First-principles data

Calculations on AsSeS in C2/m with vdW-DF-cx yield a calculated density of 4.73 g/cm^3, a decomposition energy ΔEd (compound minus competing phases) of 73 meV/atom and a density of states at the Fermi level of 0.05 per eV per atom.
Calculations on FeMgGe2O6 in C2/c with r²SCAN+U yield a calculated density of 4.79 g/cm^3 and a decomposition energy ΔEd (compound minus competing phases) of 9 meV/atom.
Calculations on ilmenite-type CaPbO3 in R-3 with r²SCAN+U yield a calculated density of 6.78 g/cm^3 and a decomposition energy ΔEd (compound minus competing phases) of -20 meV/atom.
Calculations on Y3Cu2In3 intermetallic in P-62m with DFT (r2SCAN) yield a calculated density of 6.68 g/cm^3, a decomposition energy ΔEd (compound minus competing phases) of 49 meV/atom, a cohesive energy per atom of 3.90 eV per atom and a density of states at the Fermi level of 0.52 per eV per atom.
Calculations on RBBF in R32 with r²SCAN+rVV10 yield a calculated density of 3.05 g/cm^3, a decomposition energy ΔEd (compound minus competing phases) of -27 meV/atom and a cohesive energy per atom of 5.88 eV per atom.
With r²SCAN+U, we obtain for the barium yttrium cobalt oxide BaY2CoO5 in Pnma a calculated density of 6.06 g/cm^3 and a decomposition energy ΔEd (compound minus competing phases) of -2 meV/atom.
Calculations on the silver mercury gallium telluride AgHg2GaTe4 in I-42m with r²SCAN+rVV10 yield a calculated density of 6.96 g/cm^3, a decomposition energy ΔEd (compound minus competing phases) of 2 meV/atom and a cohesive energy per atom of 2.42 eV per atom.
With r²SCAN+rVV10, we obtain for ordered ReSe0.5S1.5 in P-1 a calculated density of 7.93 g/cm^3, a decomposition energy ΔEd (compound minus competing phases) of 3 meV/atom and a cohesive energy per atom of 5.27 eV per atom.
With DFT (r2SCAN), we obtain for Sc2Fe3Al intermetallic in P6_3/mmc a calculated density of 5.16 g/cm^3, a decomposition energy ΔEd (compound minus competing phases) of 9 meV/atom, a cohesive energy per atom of 4.53 eV per atom and a density of states at the Fermi level of 0.67 per eV per atom.
Calculations on ordered Mg0.75Zn0.25S in Pmn2_1 with DFT (r2SCAN) yield a calculated density of 2.53 g/cm^3, a decomposition energy ΔEd (compound minus competing phases) of 24 meV/atom and a cohesive energy per atom of 3.77 eV per atom.
With DFT (r2SCAN), we obtain for Ti2Sr2As2OF2 in I4/mmm a calculated density of 4.93 g/cm^3, a decomposition energy ΔEd (compound minus competing phases) of -31 meV/atom and a cohesive energy per atom of 5.23 eV per atom.
With r²SCAN+rVV10, we obtain for GaSiS3 in P-31m a calculated density of 3.23 g/cm^3, a decomposition energy ΔEd (compound minus competing phases) of 107 meV/atom and a cohesive energy per atom of 4.07 eV per atom.
With DFT (r2SCAN), we obtain for CoCuAl3 intermetallic in P3m1 a calculated density of 4.87 g/cm^3, a decomposition energy ΔEd (compound minus competing phases) of -11 meV/atom, a cohesive energy per atom of 4.26 eV per atom and a density of states at the Fermi level of 0.24 per eV per atom.
With r²SCAN+U, we obtain for LuCuO2 in R-3m a calculated density of 7.74 g/cm^3 and a decomposition energy ΔEd (compound minus competing phases) of 24 meV/atom.
With r²SCAN+rVV10, we obtain for double perovskite tricalcium tungstate a calculated density of 5.23 g/cm^3, a decomposition energy ΔEd (compound minus competing phases) of -50 meV/atom and a cohesive energy per atom of 6.32 eV per atom.
With DFT (r2SCAN), we obtain for Zr6CdTl intermetallic in Fm-3m a calculated density of 8.08 g/cm^3, a decomposition energy ΔEd (compound minus competing phases) of 15 meV/atom, a cohesive energy per atom of 4.79 eV per atom and a density of states at the Fermi level of 0.88 per eV per atom.